Calculated properties

Crystal  Symmetry  Theory  Shear modulus (VRH average) [GPa]  Hill Young's modulus EH [GPa]  Maximum zone-centre phonon frequency ω_max of the modelled cell [cm⁻¹]  Mixing energy relative to Sr4MgZn3 and Ca4MgZn3 in the I4/mmm structure [meV atom⁻¹]  ν (Hill average)  Polycrystalline longitudinal elastic wave velocity vl [km s⁻¹]
Sr7CaMg2Zn6  Fmm2, no. 42  MACE-MPA-0 (machine-learned potential)  16.43  40.31  173.9  3.565  0.227  3.569